PBEsol on HSE06 geometries run on bixbyite In2O3, In-site Be, charge +1, spin 1, on the In site with 6 O at a mean 2.19 Å, about C1 symmetry, nucleus: In with 6 O at 2.14 to 2.32 Å, 2.14 Å from the atom with the most spin (remark: a lower, rearranged state exists; the isotropic part lacks core polarization) finished: A_iso(¹¹⁵In) = -63.9 MHz, b(¹¹⁵In) (A∥ = a + 2b) = -1.06 MHz